Simulation summary

Compound & System & Method & Remark & Result \\
\hline
surface-bound SiHI on silicon-terminated tetragonal MoSi$_{2}$(112) & - & r2SCAN+rVV10//rev-vdW-DF2 & the same calculation in rev-vdW-DF2 missed its lab check & reaction energy to form it from the gases SiH$_{4}$, HI and H$_{2}$ -1.66 eV \\
amorphous indium gallium oxide (1:5 In:Ga) with one O replaced by N & at an O site originally bonded to Ga at 1.84 Å, Ga at 1.84 Å, Ga at 1.92 Å, Fermi level at the conduction band minimum, against ½N2 and ½O2 & DFT-HSE06 & a learned potential made the glass; not checked against measurements, and a related check on crystals missed; one site in one model & E^f (q = -1) 3.10 eV \\
interstitial Cl in amorphous In-Ga-Zn-O with an In:Ga:Zn atomic ratio of 3:2:1 & at a site where it rests at charge -1 as a chloride ion, with Cl bonded to In at 2.66 Å, In at 2.75 Å, Fermi level at the conduction band minimum, against ½Cl2 & HSE06 (relaxed in HSE06) & a learned potential made the glass; not checked against measurements; one site in one model; includes a lasting rearrangement of the glass & E^f (q = -1) 0.07 eV \\
F interstitial in an amorphous In-Zn mixed oxide (In:Zn = 1:2 by moles of metal) & at a site where it rests at charge -1 as a fluoride ion, with F bonded to In at 2.23 Å, Zn at 2.32 Å, In at 2.53 Å, In at 2.56 Å, Fermi level at the conduction band minimum, against ½F2 & HSE06 (relaxed in HSE06) & a learned potential made the glass; not checked against measurements; one site in one model & E^f (q = -1) -2.94 eV \\
one iridium atom adsorbed on the (211) surface of iridium already carrying 5.5 fluorine atoms per square nanometer & 1.09 nm² cell & optB88-vdW//rev-vdW-DF2 & the same calculation in rev-vdW-DF2 missed its lab check on clean surfaces; an adsorbed state may be short-lived & formation energy relative to the Ir bulk phase 0.91 eV; ΔΔE_ads vs. clean surface (positive = weaker binding) 0.42 eV \\
NHCH$_{2}$CH$_{2}$N(ads) on NiAl(110) with Al/Ni termination & - & RPBE//rev-vdW-DF2 & the same calculation in rev-vdW-DF2 missed its lab check & reaction energy to form it from the gases NH$_{3}$, CH$_{4}$ and H$_{2}$ 3.21 eV \\
N$_{2}$ as a molecular interstitial in an amorphous InGaZnO$_{4}$ matrix & at a site beside a void where it rests at charge 0 as an N2 molecule, with N bonded to no metal, and N bonded to Zn at 2.38 Å, Fermi level at the conduction band minimum, against N2 gas & DFT-r2SCAN & a learned potential made the glass; not checked against measurements; without dispersion; one site in one model & E^f (q = 0) 1.09 eV \\
CH$_{3}$C(C)CHC(C)CH$_{2}$/Ru(10-15) adsorption system & - & optB88-vdW//rev-vdW-DF2 & the same calculation in rev-vdW-DF2 missed its lab check & formation energy with CH$_{4}$(g) and H$_{2}$(g) as reference states 4.55 eV \\
atomic hydrogen adsorbed on rhodium (111) with CH$_{3}$ preadsorbed at 7.9 per nm² & 1.01 nm² cell & rev-vdW-DF2 & this method missed its lab check on clean surfaces; the search may have missed a lower arrangement of the layer & reaction energy of formation from gaseous H$_{2}$ -0.17 eV; ΔΔE_ads vs. clean surface (positive = weaker binding) 0.35 eV \\
germanium vacancy close to the interface between SiO$_{2}$ and Si$_{0.75}$Ge$_{0.25}$(001) strained to the Si lattice constant & 7.7 Å into the Si0.75Ge0.25 from interface 1, at a site bonded to 1 Ge + 3 Si, Fermi level at the VBM of Si0.75Ge0.25, against Ge & HISS & one site in one model; not converged with the cell's size; not checked against measurements & defect formation energy E$_{f}$ for q = -1 4.96 eV; defect formation energy E$_{f}$ for q = -2 5.97 eV \\
an O vacancy near the interface of Al2O3 on Al0.25Ga0.75N(0001) & 1.7 Å into the amorphous Al2O3 from interface 2, the N face, (000-1), of Al0.25Ga0.75N against Al2O3, at a site bonded to 3 Al, Fermi level at the VBM of Al0.25Ga0.75N, against O2 molecules & HISS & one site in one model; the defect moves or rebonds away from this site; not checked against measurements & defect formation energy E$_{f}$ for q = 0 6.57 eV \\
peroxide O-O dimer (self-trapped holes, defect charge +2) in amorphous In-Ga-O (1:1 In:Ga) & on atoms within a few Å of an O site at the top of the valence band, originally bonded to In at 2.04 Å, In at 2.10 Å, In at 2.11 Å, Fermi level at the conduction band minimum, against the perfect film & HISS & a learned potential made the glass; not checked against measurements, and a related check on crystals missed; one site in one model & E^f (q = +2) 4.29 eV \\
oxygen vacancy near the a-Al$_{2}$O$_{3}$/β-Ga$_{2}$O$_{3}$(-201) interface & 5.4 Å into the amorphous Al2O3 from interface 2, at a site bonded to 3 Al, Fermi level at the VBM of β-Ga2O3, against O2 molecules & HISS & one site in one model; not checked against measurements & defect formation energy E$_{f}$ for q = 0 6.33 eV \\
Mo$_{2}$N(001) slab (β phase, Mo/N termination) with Mo(NH$_{3}$)(CO)$_{6}$ adsorbed & - & r2SCAN+rVV10//rev-vdW-DF2 & the same calculation in rev-vdW-DF2 missed its lab check & energy of formation from Mo(s), CH$_{4}$(g), H$_{2}$O(g), NH$_{3}$(g) and H$_{2}$(g) 9.71 eV \\
substitutional F at the O site in a-InGaZnO with In:Ga:Zn = 1:1:2 & at an O site originally bonded to Zn at 1.92 Å, Zn at 1.95 Å, In at 2.11 Å, Fermi level at the conduction band minimum, against ½F2 and ½O2 & DFT-r2SCAN & a learned potential made the glass; not checked against measurements; one site in one model & E^f (q = +1) -1.22 eV \\
Ru(cyclo[CCHCHCHCHCH])(chd) adsorbed on Ru/Si-terminated CsCl-type RuSi(110) & chd: 1,3-cyclohexadiene & r2SCAN+rVV10//rev-vdW-DF2 & the same calculation in rev-vdW-DF2 missed its lab check & ΔE$_{f}$ (vs. Ru(s), CH$_{4}$(g), H$_{2}$(g)) 13.31 eV \\
surface-bound CH$_{2}$CH on silicon-terminated tetragonal WSi$_{2}$(112) & - & RPBE//rev-vdW-DF2 & the same calculation in rev-vdW-DF2 missed its lab check & formation energy with CH$_{4}$(g) and H$_{2}$(g) as reference states 2.33 eV \\
substitutional Cl at the O site in a-InGaZnO with In:Ga:Zn = 4:1:1 & at an O site originally bonded to In at 2.11 Å, In at 2.11 Å, In at 2.11 Å, Fermi level at the conduction band minimum, against ½Cl2 and ½O2 & DFT-r2SCAN & a learned potential made the glass; not checked against measurements; one site in one model; may include the glass's own relaxation & E^f (q = +1) 1.66 eV \\
SiN(CH$_{3}$)$_{2}$ on Si-terminated TaSi$_{2}$(10-12) & - & optB88-vdW//rev-vdW-DF2 & the same calculation in rev-vdW-DF2 missed its lab check & formation energy ΔE$_{f}$ with respect to gaseous CH$_{4}$, NH$_{3}$, SiH$_{4}$ and H$_{2}$ 0.58 eV \\
substitutional N at the O site in a-InGaZnO with In:Ga:Zn = 3:1:2 & at an O site originally bonded to Zn at 1.93 Å, Zn at 1.94 Å, In at 2.05 Å, Fermi level at the conduction band minimum, against ½N2 and ½O2 & HSE06 (relaxed in HSE06) & a learned potential made the glass; not checked against measurements, and a related check on crystals missed; one site in one model & E^f (q = +1) 5.46 eV; E^f (q = 0) 4.60 eV; E^f (q = -1) 4.25 eV \\
SiCl on Si-terminated NiSi$_{2}$(111) & - & r2SCAN+rVV10//rev-vdW-DF2 & the same calculation in rev-vdW-DF2 missed its lab check & reaction energy to form it from the gases SiH$_{4}$, HCl and H$_{2}$ -0.80 eV \\
Ti(N(CH3)2)Cp(NH) adsorbed on N/Ti-terminated TiN(100) & - & optB88-vdW//rev-vdW-DF2 & the same calculation in rev-vdW-DF2 missed its lab check & formation energy relative to Ti(s), CH$_{4}$(g), NH$_{3}$(g) and H$_{2}$(g) 3.13 eV \\
Al(C$_{2}$H$_{5}$)Br adsorbate on Al-terminated γ-TiAl (110) & - & optB88-vdW//rev-vdW-DF2 & the same calculation in rev-vdW-DF2 missed its lab check & formation energy relative to Al(s), HBr(g), CH$_{4}$(g) and H$_{2}$(g) -1.26 eV \\
peroxide O-O dimer (self-trapped holes, defect charge +2) in amorphous Ga-Zn-O (1:2 Ga:Zn) & on atoms within a few Å of an O site at the top of the valence band, originally bonded to Zn at 1.81 Å, Zn at 1.89 Å, Zn at 1.89 Å, Fermi level at the conduction band minimum, against the perfect film & DD-PBE0 & a learned potential made the glass; not checked against measurements, and a related check on crystals missed; one site in one model & E^f (q = +2) 5.08 eV \\